DFT results

r²SCAN+rVV10 run on Ca- and O-deficient CaTiO3 perovskite (1 V_Ca and 1 V_O in 8 formula units), most stable arrangement identified, P1 cell fully relaxed at 0 GPa (remark: not checked against measurements; functionals give different space groups) finished: proportion of the valence band edge derived from oxygen states = 0.95, titanium character of the conduction-band-edge states = 0.94, oxygen character of the conduction-band-edge states = 0.05
r²SCAN+rVV10 run on CaZrO3 perovskite, biaxially strained (110) film, ε = +2%, Pnma structure (remark: not checked against measurements) finished: proportion of the valence band edge derived from oxygen states = 0.96, zirconium character of the conduction-band-edge states = 0.86, oxygen character of the conduction-band-edge states = 0.08, calcium character of the conduction-band-edge states = 0.05
r²SCAN+rVV10 run on periodic (100) heterostructure of rutile-structured TiO2 and HfO2, 2 and 1 cation planes in turn, stress-free, space group Pnn2 (remark: not checked against measurements; the rutile cell can't hold a distortion that may lower it) finished: proportion of the valence band edge derived from oxygen states = 0.99, titanium character of the conduction-band-edge states = 0.91, hafnium character of the conduction-band-edge states = 0.05, oxygen character of the conduction-band-edge states = 0.05
r²SCAN+rVV10 run on MgO (rock salt), I4/mmm phase, (001) film, biaxial strain of -2% (remark: not checked against measurements) finished: proportion of the valence band edge derived from oxygen states = 0.98, oxygen character of the conduction-band-edge states = 0.51, magnesium character of the conduction-band-edge states = 0.49
r²SCAN+rVV10 run on (La, Cl) co-doped anatase TiO2 (1 La_Ti + 1 Cl_O in 8 f.u.), energetically most favorable arrangement found, stress-free monoclinic cell (Cm) (remark: not checked against measurements; the anatase cell is partly reconstructed; its symmetry isn't settled) finished: proportion of the valence band edge derived from oxygen states = 0.76, proportion of the valence band edge derived from chlorine states = 0.21, titanium character of the conduction-band-edge states = 0.96
r²SCAN+rVV10 run on KTaO3 perovskite, stress-free, space group Pm-3m (remark: not checked against measurements) finished: proportion of the valence band edge derived from oxygen states = 1, tantalum character of the conduction-band-edge states = 0.94
r²SCAN+rVV10 run on anatase TiO2 supercell of 8 formula units with 1 Mg and 1 W substituting for Ti, lowest in energy of the arrangements tried, relaxed to σij = 0, P-42m space group (remark: not checked against measurements) finished: proportion of the valence band edge derived from oxygen states = 0.97, titanium character of the conduction-band-edge states = 0.98
r²SCAN+rVV10 run on 4-formula-unit SrTiO3 perovskite supercell with 1 Ta substituted for Ti and 1 N for O, most stable arrangement identified, P4 cell fully relaxed at 0 GPa (remark: not checked against measurements) finished: proportion of the valence band edge derived from oxygen states = 0.51, proportion of the valence band edge derived from nitrogen states = 0.38, titanium character of the conduction-band-edge states = 0.81, tantalum character of the conduction-band-edge states = 0.13
r²SCAN+rVV10 run on RP-structured Sr2TiO4, I4/mmm phase, (001) film, biaxial strain of +1% (remark: not checked against measurements) finished: proportion of the valence band edge derived from oxygen states = 0.98, titanium character of the conduction-band-edge states = 0.95
r²SCAN+rVV10 run on perovskite SrTiO3 with 1 Hf for Ti in 4 formula units, stress-free, space group P1 (remark: not checked against measurements; its symmetry isn't settled) finished: proportion of the valence band edge derived from oxygen states = 0.98, titanium character of the conduction-band-edge states = 0.95
r²SCAN+rVV10 run on RP-structured Sr3Ti2O7, (001) film clamped to the lattice of LaNiO3, space group Ccce (remark: not checked against measurements) finished: proportion of the valence band edge derived from oxygen states = 0.97, titanium character of the conduction-band-edge states = 0.95
r²SCAN+rVV10 run on BaTiO3 perovskite, (001) film at +3% biaxial strain, space group Amm2 (remark: not checked against measurements) finished: proportion of the valence band edge derived from oxygen states = 0.99, titanium character of the conduction-band-edge states = 0.90, oxygen character of the conduction-band-edge states = 0.08
r²SCAN+rVV10 run on cell of 16 MgO formula units in the NaCl structure with 4 Be substituting for Mg, single quasirandom supercell, space group P1, (001) film with in-plane lattice fixed to that of NbN (remark: not checked against measurements; the rock-salt cell is far from its ideal form) finished: proportion of the valence band edge derived from oxygen states = 0.97, oxygen character of the conduction-band-edge states = 0.53, magnesium character of the conduction-band-edge states = 0.37, beryllium character of the conduction-band-edge states = 0.10
r²SCAN+rVV10 run on rutile-type TiO2 with 1 La and 1 Sb substituted on the Ti sublattice per 8-formula-unit cell, most stable arrangement identified, C2 cell fully relaxed at 0 GPa (remark: not checked against measurements; the rutile cell is partly reconstructed; functionals give different forms of the rutile cell) finished: proportion of the valence band edge derived from oxygen states = 0.98, titanium character of the conduction-band-edge states = 0.92, oxygen character of the conduction-band-edge states = 0.06
r²SCAN+rVV10 run on LaAlO3 perovskite, pseudomorphic (110) layer, biaxial strain ε∥ = -2%, Imma (remark: not checked against measurements) finished: proportion of the valence band edge derived from oxygen states = 0.95, lanthanum character of the conduction-band-edge states = 0.87, oxygen character of the conduction-band-edge states = 0.13
r²SCAN+rVV10 run on Ta-doped rutile TiO2 (4 Ta on Ti sites and 1 Ti vacancy per 12 formula units), lowest-energy configuration found, zero stress, space group Pm (remark: not checked against measurements; the rutile cell can't hold a distortion that may lower it) finished: proportion of the valence band edge derived from oxygen states = 0.98, titanium character of the conduction-band-edge states = 0.92, oxygen character of the conduction-band-edge states = 0.05